Calculated properties

- orthorhombic Ba1 Zn2 (Imma, no. 74), (1 1 0) surface, thickness t = 6.3 Å: AM05 (remark: doubtful: it includes the strain energy of another functional's geometry) surface energy 1.10 J m⁻²